Simulation summary

Task: estimate the DD-PBE0 result for self-trapped holes (a peroxide at charge +2) in amorphous Ga-Zn oxide (Ga:Zn = 2:1) (on atoms within a few Å of an O site at the top of the valence band, originally bonded to Zn at 1.81 Å, Zn at 1.84 Å, Zn at 1.91 Å) (remark: a learned potential made the glass; not checked against measurements, and a related check on crystals missed; a single hole may be bound too weakly; one site in one model).
Answer: transition level below conduction band (+2/+1) 2.34 eV, transition level below conduction band (+1/0) 3.28 eV, transition level above valence band (+2/+1) 1.74 eV and transition level above valence band (+1/0) 0.80 eV

Task: estimate the DD-r2SCAN result for Ca on Si's site in 4H-SiC (space group P63mc) (on the quasi-cubic site of Si, net spin 2 μB at charge 0 and 1 μB at charge -1) (remark: the spin is unsure; such barriers missed their lab check, and real ones can be far lower).
Answer: Marcus capture barrier (electron capture at charge 0) 2.00 eV and Marcus capture barrier (hole capture at charge -1) 0.42 eV

Task: estimate the r²SCAN result for the Si_Hf defect in a W(110)/monoclinic HfO2(010)/W(110) capacitor (O excess of 5.6 nm⁻²) (2.0 Å from the electrode's outer plane at interface 1, at a site bonded to 6 O, 9.4×10¹³ per cm²) (remark: one site in one model; includes another atom's leaving its site; includes a wider rearrangement of the stack; not checked against measurements).
Answer: formation energy at the electrode's Fermi level (against Si and hcp Hf) 3.22 eV

Task: estimate the LDA result for an anatase cell of 8 TiO2 units in which gadolinium replaces 2 of the titanium atoms and 1 oxygen atom is missing (lowest arrangement found, stress-free) (remark: the same calculation in r2SCAN+rVV10 missed its lab check; the anatase cell is probably only metastable; the anatase cell is partly reconstructed; these methods wrongly put other TiO2 phases below rutile).
Answer: energy relative to the rutile phase -131.2 meV per formula unit

Q: What does r2SCAN ΔSCF give for a random atom in amorphous In-Ga-Zn oxide (In:Ga:Zn = 3:2:1) (defect-free) (remark: not checked against measurements; a learned potential made the glass)?
A: The core-level In 3d binding-energy shift (relative to its element's mean in the defect-free film, highest of 4 sites) is 0.28 eV, the scatter (1σ) of the core-level In 3d binding-energy shift (over 4 sites) is 0.18 eV, the core-level O 1s binding-energy shift (relative to its element's mean in the defect-free film, mean over 16 sites) is -0.23 eV, the core-level O 1s binding-energy shift (relative to its element's mean in the defect-free film, lowest of 16 sites) is -0.75 eV, the core-level O 1s binding-energy shift (relative to its element's mean in the defect-free film, highest of 16 sites) is 0.24 eV and the scatter (1σ) of the core-level O 1s binding-energy shift (over 16 sites) is 0.32 eV.

Task: estimate the r²SCAN result for an O atom (bonded to 3 Zn; 3.92 Å from the defect) at interstitial H (charge +1; as a hydroxyl; nearest metals Ga at 2.4 Å, Zn at 2.6 Å, Zn at 2.7 Å, Zn at 2.8 Å and Ga at 3.2 Å) in amorphous In-Ga-Zn oxide (In:Ga:Zn = 1:3:6) (remark: such values missed their lab check; a learned potential made the glass).
Answer: quadrupole coupling C_Q of ¹⁷O 4.97 MHz and field-gradient asymmetry η 0.08

Task: estimate the r2SCAN + T-matrix and Boltzmann transport result for interstitial O in wurtzite GaN (space group P63mc) (charge -2, no free-carrier scattering, 1e20 defects/cm³) (remark: this method missed its lab check on dopants that give free carriers; the defect's scattering is probably a little low).
Answer: lattice thermal conductivity at 300 K (perpendicular to c) 97.1 W/(m K) and lattice thermal conductivity at 300 K (along c) 97.0 W/(m K)

Q: What does r²SCAN give for N_O in cassiterite (tin dioxide) (charge -1)?
A: The distance from N to Sn (the nearest Sn) is 2.00 Å, the stretching force constant between N and Sn (the nearest Sn) is 14.9 eV/Å², the distance from N to Sn (the 2nd to 3rd nearest Sn) is 2.02 Å, the stretching force constant between N and Sn (the 2nd to 3rd nearest Sn) is 14.0 eV/Å², the distance from N to O (the nearest O) is 2.67 Å and the stretching force constant between N and O (the nearest O) is 4.7 eV/Å².

Q: What does r2SCAN+rVV10 give for O3 adsorbed at a hydroxylated wurtzite ZnO(0001) surface bearing 5.6 OH in bridging sites per nm² (coverage 0.92 per nm², intact) (remark: not checked against measurements; the gap nearly closes, so it's sensitive to the cell and method; the slab has an unscreened polarization field; a bond of the surface opens)?
A: The adsorption energy (negative if bound) is -1.50 eV.

Q: What does r2SCAN+rVV10 give for m-phase Hf0.5Zr0.5O2 (P21/c) with a tellurium content of 3.12% of all cations (stress-free, one quasi-random Zr16Hf15TeO64 cell) (remark: not checked against measurements)?
A: The energy relative to the polar Pca21 phase is -39.4 meV per formula unit.

Q: What does r2SCAN+rVV10 give for the reaction Ta(NtBu)(NMe2)3 → C10H26N4Ta* + H* (by C-H scission; Ta(NtBu)(NMe2)3 = (tert-butylimido)tris(dimethylamido)tantalum) at a full inhibitor layer of (dimethylamino)trimethylsilane (bound by SiMe3(NMe2) → SiC5H14N* + ½ H2; 1.9 per nm²) on Ru (0001), bare (1.57 nm² cell) (remark: not checked against measurements; an unconfirmed saddle; the inhibitors move aside, over an unknown barrier)?
A: The transition-state energy (relative to the separated reactants) is 0.66 eV, the activation barrier (from the adsorbed state) is 0.99 eV and the shift of the transition-state energy by the inhibitor (inhibited less uninhibited surface, each at its best site) is 4.25 eV.

Task: estimate the scalar-relativistic r2SCAN result for a neutral Y atom interacting with a neutral In atom in vacuum (lowest electronic state found, positive if the In end is positive).
Answer: dipole moment (1.3 Å apart) -6.68 D, dipole moment (1.4 Å apart) -5.98 D, dipole moment (1.5 Å apart) -7.59 D, dipole moment (1.6 Å apart) -7.37 D, dipole moment (1.8 Å apart) -3.12 D and dipole moment (2 Å apart) -2.54 D

Q: What does r2SCAN on HSE06 geometries give for the (B_Si–Cr_i) defect complex in diamond cubic silicon (space group Fd-3m, cubic) (charge +1, spin 2, about Cs symmetry, nucleus: Cr with 1 B at 2.23 Å and 9 Si at 2.47 to 2.82 Å, part of the defect and with the most spin)?
A: The net spin on the atom (in its Voronoi cell) is 3.422 electrons.

Task: estimate the PBE0-D3(BJ)/SMD//B3LYP-D4 with 12 explicit outer waters result for the aqueous equilibrium [BF3(OH)]⁻ + HF ⇌ [BF4]⁻ + H2O (remark: not checked against measurements, and ωB97M-V/SMD's mean absolute error on binding constants is 1.8 log units).
Answer: log10 of the equilibrium constant at 25 °C 2.9

Task: estimate the r2SCAN with semicore states result for a Zn atom (bonded to 4 O at 1.94 to 1.98 Å) (the lower in coupling of 2 such) in amorphous indium-zinc oxide (1:5 In:Zn) (defect-free, quenched sample 1) (remark: such values missed their lab check; a learned potential made the glass).
Answer: quadrupole coupling C_Q of ⁶⁷Zn -13.2 MHz

Task: estimate the LAK on r2SCAN geometries result for an O atom (bonded to 2 Ga and 1 Zn; 3.95 Å from the defect) at an O vacancy holding two H (charge +2; as one H on metal and a hydroxyl; the missing O was bonded to 1 In, 1 Ga and 2 Zn; nearest metals Ga at 1.8 Å, In at 2.1 Å, Zn at 2.4 Å, Zn at 2.5 Å and In at 3.5 Å) in InGaZnO4 (amorphous, quench rate = 270 K/ps) (remark: such values missed their lab check; a learned potential made the glass).
Answer: quadrupole coupling C_Q of ¹⁷O -3.64 MHz

Q: What does PBEsol (partly with r2SCAN force constants) + T-matrix and Boltzmann transport give for As_N in β-silicon nitride (6h N site, charge +2, As relaxed off the site, like an interstitial beside a vacancy, no free-carrier scattering, 1e20 defects/cm³) (remark: the same calculation in r2SCAN missed its lab check on dopants that give free carriers; this method makes the pure crystal's conductivity far too high)?
A: The mean phonon-defect scattering rate from the mass change alone (2 THz) is 1.1 ns⁻¹, the mean phonon-defect scattering rate from the mass change alone (3 THz) is 15 ns⁻¹, the mean phonon-defect scattering rate from the mass change alone (4 THz) is 130 ns⁻¹, the mean phonon-defect scattering rate from the mass change alone (6 THz) is 100 ns⁻¹, the mean phonon-defect scattering rate from the mass change alone (8 THz) is 71 ns⁻¹ and the mean phonon-defect scattering rate from the mass change alone (12 THz) is 52 ns⁻¹.

Task: estimate the r²SCAN result for an O atom (bonded to 4 Zn; 3.25 Å from the defect) at interstitial H (charge +1; as a hydroxyl; nearest metals Zn at 2.3 Å, Zn at 2.4 Å, Zn at 2.5 Å, Zn at 2.7 Å and Zn at 3.0 Å) in amorphous gallium-zinc oxide (1:5 Ga:Zn) (remark: not checked against measurements; a learned potential made the glass; without the cell's charged background, about 0.2 eV higher per unit of positive charge; with the core hole its sign may differ).
Answer: initial-state O 1s binding-energy shift (relative to its element's mean in the defect-free film) 0.28 eV and initial-state O 1s binding-energy shift (relative to the same atom without the defect) 0.11 eV

Q: What does ωB97M-V without VV10//ωB97X-D3(BJ) give for gaseous ReO3Cl (name: chlorotrioxorhenium)?
A: The dipole moment is 1.71 D.

Q: What does RPBE//rev-vdW-DF2 give for an adlayer of NiCp on Si-terminated NiSi2(111) (1.15 nm² cell) (remark: not checked against measurements)?
A: The mean formation energy per adsorbate (0.9 per nm², against Ni(s), CH4(g) and H2(g)) is 5.94 eV, the mean formation energy per adsorbate (1.7 per nm², against Ni(s), CH4(g) and H2(g)) is 5.95 eV, the mean formation energy per adsorbate (2.6 per nm², against Ni(s), CH4(g) and H2(g)) is 5.97 eV, the mean formation energy per adsorbate (3.5 per nm², against Ni(s), CH4(g) and H2(g)) is 6.40 eV and the mean formation energy per adsorbate (5.2 per nm², against Ni(s), CH4(g) and H2(g)) is 7.44 eV.

Task: estimate the r2SCAN+rVV10//rev-vdW-DF2 result for atomic Hf adsorbed on Hf/N-terminated HfN(100) (1.03 nm² cell) (remark: not checked against measurements; may include the slab's own magnetism; the program warned about an electronic state).
Answer: mean formation energy per adsorbate (9.7 per nm², against Hf(s)) -0.08 eV

Task: estimate the B2GP-PLYP-D3(BJ)//ωB97X-D3(BJ) result for the gas-phase dissociative ionization e⁻ + AsH2(OtBu) → AsH2 + OtBu⁺ (rearranged) + 2 e⁻ (remark: not checked against measurements).
Answer: thermochemical threshold energy at 0 K 8.66 eV

Task: estimate the PBEsol on HSE06 geometries result for the (C_O–Si_Hf) defect complex in monoclinic hafnium oxide (space group P21/c, monoclinic) (charge +3, spin 1/2, on the O site with 3 Hf at a mean 2.08 Å, about C1 symmetry, nucleus: Hf with 7 O at 2.02 to 2.32 Å, 3.35 Å from the atom with the most spin).
Answer: net spin on the atom (in its Voronoi cell) 0.011 electrons

Task: estimate the detailed balance with unit sticking on r2SCAN+rVV10//rev-vdW-DF2 result for SiHF3 adsorbed on W(110) (remark: the same calculation in rev-vdW-DF2 missed its lab check on binding energies; some starts fell apart, so it may be short-lived).
Answer: log10 of the desorption rate constant in s⁻¹ (200 °C) 12.2, log10 of the desorption rate constant in s⁻¹ (300 °C) 12.6 and log10 of the desorption rate constant in s⁻¹ (400 °C) 12.8